First-principles data

Q: What does DFT-PBEsol give for the Si(C) defect (site 1 of 3) in disilver carbonate (P-6) (on 1 of 6 sublattice sites)?
A: The substitutional energy is -1.79 eV.

Task: estimate the DFT-r2SCAN result for the Ta(Ti) defect in Ca2TiIr3 (P63/mmc) (on 1 of 6 sublattice sites).
Answer: substitutional energy 0.31 eV

Task: estimate the rev-vdW-DF2 result for the Hg(In) defect (site 1 of 2) in Pd3InAs (P1) (on 1 of 6 sublattice sites) (remark: doubtful: it includes the strain energy of another functional's geometry).
Answer: substitutional energy 0.89 eV

Task: estimate the optPBE-vdW result for the P(B) defect in Nb3Ru5B2 (P4/mbm) (on 1 of 8 sublattice sites) (remark: doubtful: it includes the strain energy of another functional's geometry).
Answer: substitutional energy 0.78 eV

Task: estimate the BEEF-vdW result for the F(S) defect in 2H-niobium(IV) sulfide (P63/mmc) (on 1 of 16 sublattice sites).
Answer: substitutional energy -2.32 eV

Task: estimate the mBEEF result for the Ta(Hf) defect in HfNb2Mo (F-43m) (on 1 of 8 sublattice sites) (remark: doubtful: it includes the strain energy of another functional's geometry).
Answer: substitutional energy -0.36 eV

Q: What does DFT-PBEsol give for As substituting for Se in Sn4SeTe3 (P2/c) (1 in 4) (remark: doubtful)?
A: The substitutional energy is 0.72 eV.

Q: What does DFT-PBEsol give for the Cu(Au) defect in Sc3PtAu2In3 (P31m) (on 1 of 6 sublattice sites)?
A: The substitutional energy is 1.12 eV.